Computed values

| Crystal | Space group | Case | Functional | Remark | Result |
|---|---|---|---|---|---|
| amorphous In-Ga-Zn-O (In:Ga:Zn = 4:1:1) | - | O atom (bonded to 2 In, 1 Ga and 1 Zn; 2.74 Å from the defect) at an O vacancy holding two H (charge +2; as one H on metal and a hydroxyl; the missing O was bonded to 3 In and 1 Ga; nearest metals In at 2.2 Å, In at 2.2 Å, In at 2.3 Å, Ga at 2.4 Å and In at 3.1 Å) | LAK on r2SCAN geometries | such values missed their lab check; a learned potential made the glass | nuclear quadrupole coupling constant C_Q of ¹⁷O -2.72 MHz |
| RuAl | Pm-3m | isotropic in-plane tensile strain, (110) orientation, out-of-plane lattice spacing optimized | RPBE | past the first instability in r2SCAN | average biaxial true stress at 8% equibiaxial strain 19.2 GPa; average biaxial true stress at 10% equibiaxial strain 20.7 GPa; average biaxial true stress at 11.1% equibiaxial strain 20.9 GPa; average biaxial true stress at 12% equibiaxial strain 20.8 GPa; average biaxial true stress at 13% equibiaxial strain 20.2 GPa; average biaxial true stress at 14% equibiaxial strain 19.0 GPa |
| CH3CHCHC on the (0001) surface of ruthenium | - | - | rev-vdW-DF2 | - | shortest C-Ru distance (adsorbate C, surface Ru) 1.99 Å; longest carbon-carbon bond length in the adsorbate 1.51 Å; r_max(C–H), adsorbate-internal bonds 1.12 Å |
| amorphous Si3N4 with surface densities of 4.3 NH2 and 4.3 NH per nm² | - | Hf(NO3)4 adsorbed, supercell area 1.16 nm², p_gas = 10 Pa | transition-state theory on r2SCAN+rVV10 | not checked against measurements; one patch of a glass that a learned potential made; the slab has a lower form | log10(equilibrium coverage) of the molecularly adsorbed species at 250 °C, as a fraction of sites and with reactions neglected 0.0 |
| amorphous In-Zn-O with In:Zn = 1:1 | - | O atom (bonded to 2 In and 1 Zn; 2.74 Å from the defect) at an O vacancy holding two H (charge 0; as two H on metals; the missing O was bonded to 4 In; nearest metals In at 2.1 Å, In at 2.1 Å, In at 2.3 Å, In at 2.5 Å and In at 3.5 Å) | r2SCAN meta-GGA | such values missed their lab check; a learned potential made the glass; includes a lasting rearrangement of the glass | nuclear quadrupole coupling constant C_Q of ¹⁷O 5.37 MHz; electric-field-gradient (EFG) asymmetry η 0.25 |
| Rh | Fm-3m | H diffusing interstitially, quantum tunnelling not included | r2SCAN+rVV10 + harmonic transition-state theory on rescaled r2SCAN geometries and vibrations | the same calculation in r2SCAN missed its lab check on activation energies | log10 diffusivity (m²/s, T = 100 °C) -12.9; log10 diffusivity (m²/s, T = 400 °C) -9.9; log10 diffusivity (m²/s, T = 800 °C) -8.6; diffusion activation energy Q (from the slope of the Arrhenius plot at 400 °C) 0.47 eV; log10 D_0 (D_0 in m²/s, T = 400 °C) -6.4 |
| free-standing (001) slab of polar orthorhombic (Pca21) HfO2 with 6 cation layers | - | polar axis along c, bare slab, optimized in-plane lattice constants, areas and face labels from the as-cut cell and its polarization | r2SCAN+rVV10 | not checked against measurements; the film left that phase as it relaxed, and what it became depends on the search | lower principal in-plane strain from the bulk's lattice (positive if tensile) -4.52 %; higher principal in-plane strain from the bulk's lattice (positive if tensile) 2.80 %; energy gained by relaxing the in-plane lattice 61.1 meV per cation |
| fragmentation of RhCl into rhodium and chlorine atoms in the vapor phase | - | - | B2GP-PLYP-D3(BJ)//ωB97X-D3(BJ) | not checked against measurements; a ground state's spin is unsure; an atom's spin-orbit lowering may be too small | bond dissociation energy (BDE) at 0 K 3.47 eV |